DFT results

| Compound | Symmetry | Case | Functional | Enthalpy of formation [eV/atom] |
|---|---|---|---|---|
| GaAl$_2$N$_3$ | #8 | Cm-ordered, unlike-pair fraction 44% | r2SCAN meta-GGA | -1.30 |